Calculated properties

Crystal & Symmetry & Theory & Remark & E$_{mix}$ (ref. Cs$_{2}$MnF$_{2}$Cl$_{4}$ and K$_{2}$MnF$_{2}$Cl$_{4}$, both I4/mmm) [meV per atom] \\
\hline
CsKMnF2Cl4 & I-4m2 & DFT (r2SCAN) & doubtful: the cell and its end members may not have kept one structure & 14.52 \\